Calculations on UCr2Si2 [I4/mmm] with PBE yield a volumetric mass density of 8.26 g cm⁻³, a ΔE vs. competing phases of 106 meV atom⁻¹, an atomisation energy per atom of 4.97 eV per atom and a total DOS at the Fermi energy of 1.29 per eV per atom. With r2SCAN, we obtain for rhombohedral LaThN2 [R-3m] a volumetric mass density of 9.24 g cm⁻³, a ΔE vs. competing phases of -12 meV atom⁻¹, an atomisation energy per atom of 6.56 eV per atom and a total DOS at the Fermi energy of 0.33 per eV per atom. Calculations on rhombohedral Ge8H [R-3m] (spin-paired calculation) with r2SCAN yield a volumetric mass density of 4.89 g cm⁻³, an atomisation energy per atom of 3.53 eV per atom and a total DOS at the Fermi energy of 0.287 per eV per atom. Calculations on LaRu2Al2B [P4/mmm] with r2SCAN yield a volumetric mass density of 6.69 g cm⁻³, a ΔE vs. competing phases of -28 meV atom⁻¹, an atomisation energy per atom of 5.66 eV per atom and a total DOS at the Fermi energy of 0.32 per eV per atom. Calculations on rhombohedral Ca3O2(OH)2 [R-3m] with r2SCAN+rVV10 yield a volumetric mass density of 2.92 g cm⁻³, a ΔE vs. competing phases of 12 meV atom⁻¹ and an atomisation energy per atom of 5.11 eV per atom. With r2SCAN, we obtain for tetragonal CeIr2Be2 [I4/mmm] a volumetric mass density of 11.60 g cm⁻³, an atomisation energy per atom of 5.73 eV per atom and a total DOS at the Fermi energy of 0.55 per eV per atom. Calculations on rhombohedral NiCu2Al4 [R-3m] with r2SCAN yield a volumetric mass density of 5.08 g cm⁻³, a ΔE vs. competing phases of 51 meV atom⁻¹, an atomisation energy per atom of 4.17 eV per atom and a total DOS at the Fermi energy of 0.27 per eV per atom. Calculations on alpha-dysprosium sesquisulfide with r2SCAN yield a volumetric mass density of 6.52 g cm⁻³ and a ΔE vs. competing phases of 7 meV atom⁻¹. As measured, it has a density of 6.5 g/cm³ (type A). Calculations on tetragonal Nb5Ge3 with r2SCAN yield a volumetric mass density of 8.50 g cm⁻³, a ΔE vs. competing phases of 13 meV atom⁻¹, an atomisation energy per atom of 6.02 eV per atom and a total DOS at the Fermi energy of 0.45 per eV per atom. In the lab, it shows a density of 8.55 g/cm³ (W5Si3 type, X-ray density). With r2SCAN, we obtain for hexagonal ThRu2Be3 [P6/mmm] a volumetric mass density of 9.00 g cm⁻³, an atomisation energy per atom of 5.21 eV per atom and a total DOS at the Fermi energy of 0.819 per eV per atom. With r2SCAN, we obtain for cubic NiGaSi [F-43m] a volumetric mass density of 6.26 g cm⁻³, an atomisation energy per atom of 4.41 eV per atom and a total DOS at the Fermi energy of 0.30 per eV per atom. Calculations on tetragonal CdSb2O6 [P42/mnm] with r2SCAN+rVV10 yield a volumetric mass density of 6.85 g cm⁻³, a ΔE vs. competing phases of 42 meV atom⁻¹ and an atomisation energy per atom of 4.23 eV per atom. With r2SCAN, we obtain for tetragonal PrRh3Ge7 [P4bm] a volumetric mass density of 8.16 g cm⁻³, a ΔE vs. competing phases of 116 meV atom⁻¹ and a total DOS at the Fermi energy of 0.36 per eV per atom. Calculations on orthorhombic La3Rh4Ge4 [Immm] with r2SCAN yield a volumetric mass density of 8.23 g cm⁻³, a ΔE vs. competing phases of -17 meV atom⁻¹, an atomisation energy per atom of 5.45 eV per atom and a total DOS at the Fermi energy of 0.48 per eV per atom. When La3Rh4Ge4 (Immm) is measured, the density is 8.32 g/cm³ (U3Ni4Si4 type). With r2SCAN+rVV10, we obtain for CdI2 [P21/c] a volumetric mass density of 4.95 g cm⁻³, a ΔE vs. competing phases of 46 meV atom⁻¹ and an atomisation energy per atom of 2.08 eV per atom. When CdI2 (phase not stated) is measured, the cohesive energy is 126.4 kcal/mol (298 K). When CdI2 (α) is measured, the density is 5.67 g/cm³. Calculations on monoclinic CaBi2S4 [C2/m] with r2SCAN+rVV10 yield a volumetric mass density of 5.03 g cm⁻³, a ΔE vs. competing phases of 24 meV atom⁻¹ and an atomisation energy per atom of 3.79 eV per atom. Calculations on monoclinic Li4CaCdO4 [P2/m] with r2SCAN yield a volumetric mass density of 3.97 g cm⁻³, a ΔE vs. competing phases of 14 meV atom⁻¹ and an atomisation energy per atom of 4.16 eV per atom. With r2SCAN+rVV10, we obtain for tetragonal BaRuP [P4/nmm] a volumetric mass density of 5.54 g cm⁻³, a ΔE vs. competing phases of -1 meV atom⁻¹, an atomisation energy per atom of 5.13 eV per atom and a total DOS at the Fermi energy of 0.59 per eV per atom. Calculations on Cd2SCl2 [I-42d] with r2SCAN yield a volumetric mass density of 4.63 g cm⁻³, a ΔE vs. competing phases of 35 meV atom⁻¹ and an atomisation energy per atom of 2.65 eV per atom. Calculations on orthorhombic cuprous sulfate [Fddd] with r2SCAN+D4 yield a volumetric mass density of 4.32 g cm⁻³ and a ΔE vs. competing phases of 83 meV atom⁻¹. Measurements on Cu2SO4 (Fddd) find a density of 3.605 g/cm³. Calculations on CaPd2Ge2 [I4/mmm] with r2SCAN+rVV10 yield a volumetric mass density of 7.14 g cm⁻³, a ΔE vs. competing phases of -21 meV atom⁻¹, an atomisation energy per atom of 4.58 eV per atom and a total DOS at the Fermi energy of 0.50 per eV per atom. Calculations on AcSBr [P63mc] with r2SCAN yield a volumetric mass density of 5.47 g cm⁻³, a ΔE vs. competing phases of 31 meV atom⁻¹ and an atomisation energy per atom of 5.07 eV per atom. With r2SCAN, we obtain for hexagonal CsKMg2F6 [P-6m2] a volumetric mass density of 3.38 g cm⁻³, a ΔE vs. competing phases of 95 meV atom⁻¹ and an atomisation energy per atom of 4.46 eV per atom. Calculations on hexagonal BaPt [P63/mmc] with r2SCAN+rVV10 yield a volumetric mass density of 9.24 g cm⁻³, a ΔE vs. competing phases of -31 meV atom⁻¹, an atomisation energy per atom of 5.03 eV per atom and a total DOS at the Fermi energy of 0.24 per eV per atom.